Ba6In2N (Fm-3m) / DFT-r2SCAN / avg. Bader charge (Ba): 1.02 e / avg. Bader charge (In): -1.98 e / avg. Bader charge (N): -1.84 e
iron americium iodide (FeAmI₆) (C2/m) / r²SCAN+U+rVV10 / number of electrons in occupied 3d states per Fe atom: 6.3 / normalized first moment of the occupied Fe 3d projected density of states about EF: -4.59 eV / number of electrons in occupied 6d states per Am atom: 2.3 / number of electrons in occupied 5f states per Am atom: 6.4 / normalized first moment of the occupied Am 5f projected density of states about EF: -1.13 eV / number of electrons in occupied 5p states per I atom: 5.2
calcium tungsten oxide (Ca₂WO₅) (C2) / DFT-r2SCAN / rate of change of the band gap with pressure: -26.2 meV/GPa / calculated derivative of the band gap with respect to ln V: 2.15 eV / calculated derivative of the smallest direct gap with respect to ln V: 1.47 eV / bulk modulus (K): 82.2 GPa
zinc chromium protactinium oxide (ZnCr₂PaO₈) (F222) / r²SCAN+U / mean Bader basin volume V_Bader of Zn: 9.3 Å^3 / mean Bader basin volume V_Bader of Cr: 8.0 Å^3 / mean Bader basin volume V_Bader of Pa: 14.6 Å^3 / mean Bader basin volume V_Bader of O: 13.7 Å^3